Computed values

| formula | space group | method | result |
|---|---|---|---|
| (PCl4)(TeCl5) | P4/n | HSE | calculated bandgap 2.14 eV |
| half-Heusler CaAuBi | - | r²SCAN, for the best-conducting or the mean polarisation | ħω_p of the lowest plasmon (most conductive polarisation or polarisation average) 11.69 eV |
| calcium magnesium silicide (CaMgSi) | Pnma | GGA-PBEsol | magnetization M 0.00 Bohr magnetons per atom |
| Li4Mg2CS2 | P-3m1 | r²SCAN+rVV10 with independent particles and HSE06's gap | high-frequency dielectric constant ε∞ in the independent-particle approximation 5.18; spread of the absorption onset energy E_onset between polarisations 0.26 eV; theoretical maximum solar cell efficiency for a film 500 nm thick 7.4 %; optical absorption coefficient α at 589 nm 0.00 per μm |